Computed values

Compound; Symmetry; System; Theory; Fermi contact hyperfine coupling a_iso of ¹⁷O [MHz]; Anisotropic ¹⁷O hyperfine coupling constant b (A∥ = a + 2b) [MHz]; ¹⁷O quadrupole coupling constant [MHz]; Integrated spin magnetization in the atom's Voronoi volume [electrons]
monoclinic HfO2; P21/c; Ta on Hf's site next to interstitial N, charge -3, spin 1/2, about C1 symmetry, nucleus: O with 3 Hf at 2.04 to 2.19 Å, part of the defect, 3.21 Å from the atom with the most spin; DD-PBE0 on HSE06 geometries; -8.73; -4.48; 2.03; 0.036